Computed values

compound & symmetry & system & theory & remark & result \\
\hline
α-cristobalite SiO2(101) with 4.9 single silanols per nm² & - & band of the torsion of OH bonded to Si (mixed with the antisymmetric Si-O stretch of O bonded to two Si; one mode per cell) at the reacting site after the step O-H* + SiMe3(NC4H8) → O-SiMe2(NC4H8)* + CH4, 1.6 nm² cell & r2SCAN+rVV10 & such values missed their lab check in r2SCAN+rVV10; the product may have lower forms & harmonic wavenumber 1116 cm-1 \\
NbAl3 & I4/mmm & D022 structure, in tension along [111], other stresses relaxed & DFT-r2SCAN & - & Young's modulus (at small strain) 275 GPa \\
first intermediate in the aqueous cleavage of the Zr-O bond of Zr(OSiH3)2(OH)-OSiH3 (a cluster model of a silicate of Zr) by H2O2 (keeping its O-O bond) & - & 3 further explicit waters, etchant at 1 mol/L, a path on which the metal first binds the new group; at this point: with the bond whole and a new group other than water on the metal & ωB97M-V/SMD//B3LYP-D4 & - & Zr-O Wiberg bond order (bond to the leaving group) 0.82; intrinsic atomic orbital charge on the central Zr 1.72 e; intrinsic atomic orbital charge on the leaving O -0.93 e \\
one F atom replacing one O atom in amorphous In-Ga-Zn oxide (In:Ga:Zn atomic ratio 1:3:2) & - & - & HSE06 (relaxed in HSE06) & a learned potential made the glass; not checked against measurements; the sites that gave a value needn't be typical & standard deviation over sites of the reaction energy of filling the O vacancy (from ½F2, charge 0 when empty and +1 when filled, Fermi level at the conduction band minimum) 0.35 eV \\